- low-density amorphous InGaZnO₄ (5.24 g/cm³), In atom (bonded to 6 O; 3.26 Å from the defect) at an O vacancy (charge +2; the missing O was bonded to 2 Ga and 1 Zn; nearest metals Zn at 2.3 Å, Ga at 2.5 Å, Ga at 2.7 Å, In at 3.3 Å and Ga at 3.8 Å): HSE06 on r2SCAN geometries (remark: such values missed their lab check, which had only other elements; a learned potential made the glass; includes a lasting rearrangement of the glass) quadrupole coupling C_Q of ¹¹⁵In -337 MHz